InSb2Se (P-1), (010) surface, 7.0 Å film; sX-LDA; ionization energy: 5.10 eV
tetragonal CaHfNi₂ (P4/mmm), Ca-site Cd (Cd_Ca), 25% Cd doping; optPBE-vdW; average DOS within approximately ±0.4 eV of the Fermi level: 0.620 states/eV per atom
tetragonal Ag₃Cu (P4/nmm), (100) surface plane, 8.5 Å slab; r²SCAN; electron work function: 4.26 eV
trigonal Ru₉Ir₇ (P3m1), Ru-site Ag (Ag_Ru) (site 1 of 9), 11.1% Ag doping; vdW-DF-cx; average DOS within approximately ±0.4 eV of the Fermi level: 0.948 states/eV per atom
monoclinic BiSeI (P2₁/m); TASK; electron band mass: 0.33 m0
tetragonal ScCoC₂ (P4/nmm); GGA-PBEsol; V/N: 9.8 Å³/atom
tetragonal PtAu₂Cu₄ (I4/mmm), Pt-site Al (Al_Pt), site fraction 1/4; SOGGA; average DOS within approximately ±0.4 eV of the Fermi level: 0.344 states/eV per atom
CeC₂, film with its surfaces parallel to the (110) planes, roughly 10 Å in thickness, outermost Ce sites occupied by La; vdW-DF2; average DOS within approximately ±0.2 eV of the Fermi level: 1.066 states/eV per atom
InGa3AlN5 (Imm2), neutral N vacancy (site 1 of 5), 50-atom cell, from the pure elements; HSE (remark: doubtful: it includes the strain energy of another functional's geometry); E_f: 4.75 eV
tetragonal Hf₂NbCN₂ (I4mm); HSE; average DOS within approximately ±0.4 eV of the Fermi level: 0.266 states/eV per atom
monoclinic W₃MoS₇Se (Pm), neutral native W interstitial (Wᵢ), 24-atom host supercell; MN12-SX (remark: doubtful); cell spin magnetic moment: 0.000 μB; largest local magnetic moment (spin contribution): 0.000 μB
tetragonal MgGa₂SnAs₄ (I-42m), Ga-site Cd (Cd_Ga), site fraction 1/10; HSE; calculated maximum gap around the Fermi energy: 1.081 eV; calculated energy separation between the highest filled and lowest empty states: 0.000 eV
monoclinic MgVO₂ (C2/m); PBEsol+DMFT; long-time d-shell moment in the paramagnet (maximum over sites): 2.879 μB; largest instantaneous d-shell magnetic moment: 2.961 μB
tetragonal HfGe₂BiO₈ (I-4m2); SevenNet-0 (machine-learned potential); elastic modulus C44: 51.75 GPa; Poisson's ratio (Voigt–Reuss–Hill average): 0.328; aggregate compressional wave velocity V_P: 5.702 km s⁻¹; transverse elastic wave velocity in the polycrystal: 2.883 km s⁻¹; θ_D from elastic constants: 411.0 K
tetragonal Mn₂CoAl₃ (P4/mmm), Al-site Ge (Ge_Al) (12-fold site), site fraction 1/12; PBEsol+DMFT; long-time d-shell moment in the paramagnet (maximum over sites): 2.174 μB; largest instantaneous d-shell magnetic moment: 2.708 μB
tetragonal Nb₅Pd₂ (I4/mmm), (100) surface plane, 4.9 Å slab; r2SCAN+SOC; electron work function: 3.76 eV
monoclinic Nb₅In₂ (C2/m), (001) surface plane, 14.7 Å slab; WC; average DOS within approximately ±0.2 eV of the Fermi level: 0.982 states/eV per atom
Zr3PtN (Cmcm), (110) surface, 9.6 Å film; HSE (remark: doubtful: it includes the strain energy of another functional's geometry); E_surf: 2.10 J/m²
tetragonal BeZnSi₂P₄ (I-4); r²SCAN; unit-cell parameter a: 5.239 Å; c: 10.35 Å
orthorhombic Sr₃Mg₂Au₃Sn (Amm2); WC (remark: doubtful: it includes the strain energy of another functional's geometry); E_f: -0.69 eV per atom
monoclinic La₂Ni₂Zn (C2/m); r²SCAN; average DOS within approximately ±0.4 eV of the Fermi level: 0.754 states/eV per atom; G_VRH: 19.94 GPa; isotropic Young's modulus in the Voigt–Reuss–Hill (VRH) scheme: 54.92 GPa; Poisson's ratio (Voigt–Reuss–Hill average): 0.377; aggregate compressional wave velocity V_P: 3.666 km s⁻¹; transverse elastic wave velocity in the polycrystal: 1.629 km s⁻¹
tetragonal TiTaC₂ (P4mm), Ta-site Pb (Pb_Ta) (site 1 of 3), site fraction 1/12; r2SCAN+rVV10+SOC; average DOS within approximately ±0.4 eV of the Fermi level: 0.279 states/eV per atom
tetragonal Zr₃GeO₈ (I-42m), Zr-site Hf (Hf_Zr) (8-fold site), site fraction 1/6; r²SCAN; calculated maximum gap around the Fermi energy: 4.594 eV; calculated energy separation between the highest filled and lowest empty states: 4.594 eV
trigonal Fr₂ThI₆ (P-3m1), (10-10) surface plane, 7.3 Å slab; TASK; calculated E_g^dir: 3.982 eV